Simulation summary

At the HSE06 hybrid DFT level, InGaSeS [Ima2] (remark: doubtful: it includes the strain energy of another functional's geometry) shows a mixing enthalpy with respect to I4/mcm InGaSe₂ and I4/mcm InGaS₂ of 2.144 meV atom⁻¹.